Computed values

Task: estimate the SevenNet-0 (machine-learned potential) result for MgGdAg (P-62m) (remark: not the ground state; without LO-TO splitting).
Answer: highest zone-center phonon frequency 202 cm⁻¹

Task: estimate the DFT-HSE06 result for hafnium on the tin site in tetragonal O4Sn2Ti (P42/mbc, #135) (1 in 8) (remark: doubtful: a hybrid seldom loses a moment, so this one has probably kept a false state from its start).
Answer: net spin moment of the cell 0.000 μB and largest spin moment on one atom 0.443 μB

Task: estimate the DFT-PBEsol result for the orthorhombic CrHf2N3(001) surface (Immm, #71) (13.8 Å film).
Answer: work function 3.57 eV

Q: What does DFT (LDA) give for the orthorhombic Pd3Te2(110) surface (Cmcm, #63) (7.4 Å film) (remark: doubtful)?
A: The work function is 4.84 eV.

Task: estimate the DFT-PBEsol result for Heusler Co2MnGa (Fm-3m).
Answer: density of states within about 0.4 eV of the Fermi level 0.707 states/eV per atom, spin polarisation near the Fermi level 59.64 % and largest spin moment on one atom 2.641 μB
Experimentally, it has an ordered moment of 3 μB (L21, for Mn).

Q: What does DFT-HSE06 give for Rb2IrO2F4 (C2/m) (remark: doubtful: the cells may be in different spin or electronic states, so their differences needn't come from the stated change)?
A: The calculated band gap is 1.70 eV.

Q: What does optB88-vdW give for a film, in (110) orientation, of Al5RhRu4 (about 9 Å thick ({310} on the underlying cubic axes), with In for the outermost Al)?
A: The calculated band gap is 0.00 eV.

Q: What does PET-OMAD-S (machine-learned potential) give for tetragonal Ca2Pd3Sc (P4/mmm, #123)?
A: The elastic constant C44 is 30.46 GPa, the Poisson's ratio (Hill average) is 0.331, the longitudinal speed of sound in a polycrystal is 4.095 km/s, the transverse speed of sound in a polycrystal is 2.057 km/s and the elastic Debye temperature is 254.2 K.

Task: estimate the vdW-DF2 result for a film, in (001) orientation, of Ir2Mo (about 11 Å thick ({0001} on the underlying hexagonal axes), with Co for the outermost Ir).
Answer: work function 4.35 eV

Q: What does DFT (LDA) give for the hexagonal lead(II) telluride(11-20) surface (P63/mmc, #194) (11.2 Å film) (remark: doubtful: it includes the strain energy of another functional's geometry)?
A: The surface energy is 0.52 J/m².

Task: estimate the HSEsol result for cadmium on the niobium site in C15 Co2Nb (Fd-3m, #227) (1 in 8).
Answer: density of states within about 0.4 eV of the Fermi level 0.488 states/eV per atom, spin polarisation near the Fermi level -4.04 %, net spin moment of the cell 35.85 μB and largest spin moment on one atom 2.202 μB

Q: What does PET-MAD-S 1.6 (machine-learned potential) give for cubic Ge2NSc6 (Fm-3m, #225)?
A: The volume is 18.4 Å³ per atom.